First-principles data

Within HSE06, the (010) surface of Hf2S3 [C2/m] (5.3 Å film) (remark: doubtful: it includes the strain energy of another functional's geometry) is found to have a surface energy of 0.6 J/m².
monoclinic LaTaO₄ (001) [P2₁/c, monoclinic] (d_slab = 7.6 Å) was studied in MACE-MPA-0 (machine-learned potential), where its surface energy equals 0.9 J/m².
Within LAK, NaCl-type YP is found to have a density of states within about 0.4 eV of the Fermi level of 0.053 states/eV per atom.
A Pd_Ni center in LaIr₃Ni₂ [P6/mmm, hexagonal] (1 out of 12) was studied in optB88-vdW, where its density of states within about 0.4 eV of the Fermi level equals 0.933 states/eV per atom.
Within AM05, a neutral V_N center in Al₃BN₂P₂ [P4̄m2, tetragonal] (simulation box of 64 atoms) is found to have a net spin moment of the cell of 0.962 μB and a largest spin moment on one atom of 0.158 μB.
Within HSE06, a film with its surfaces parallel to the (0001) planes of MgAg₃ (thickness of about 7 Å, with substitution of the outermost Ag by Cd) (remark: doubtful) is found to have a work function of 4.1 eV.
MnIr₄ (001) [I4/m, tetragonal] (d_slab = 7.6 Å) was studied in HSE06 (remark: not the ground state; doubtful: it includes the strain energy of another functional's geometry), where its surface energy equals 2.9 J/m².
Within HSE06+BSE, SrNb₂O₆ [C2/m, monoclinic] is found to have a binding energy of the lowest direct exciton of 1.006 eV, an energy of the lowest bright exciton of 4.342 eV and a refractive index at 589 nm with excitons of 2.101.
Ge substituting for P in NaHgPO4 [Cmcm] (1 in 4) was studied in r2SCAN, where its substitution energy equals 5.4 eV.
Ba₂CaTaO₆ [C2/m, monoclinic] was studied in PBEsol (remark: without LO-TO splitting), where its highest zone-center phonon equals 755 cm⁻¹.
A 2D sheet of InAlCl₆ [C2, monoclinic] (layer count 4) was studied in r2SCAN+rVV10, where its cleavage energy equals 0.2 J/m².
Within r2SCAN, Fe substituting for Co in HCoOCl [P63mc] (25% Fe) is found to have a net spin moment of the cell of 13 μB and a largest spin moment on one atom of 3.575 μB.
Within rev-vdW-DF2, Y substituting for La (9-fold site) in La2Pt2Ge3 [P21/m] (1 in 8) (remark: doubtful: it includes the strain energy of another functional's geometry) is found to have a substitution energy of 0.5 eV.
Within r2SCAN, a 2D sheet of ZrTi₂Sn₂Se₁₀ [C2/m, monoclinic] (1-layer-thick film) is found to have an ionization energy of 5.9 eV.
Within r2SCAN, the (111) surface of L12 Ni3Sn [Pm-3m] (6.4 Å film) is found to have a mean distance to the nearest neighbour of 2.533 Å, a distance between the film's outermost nuclei of 4.621 Å and a shortest distance between two atoms of 2.509 Å.
Co₄Ni [C2/m, monoclinic] was studied in PBEsol+SOC, where its calculated band gap equals 0.0 eV.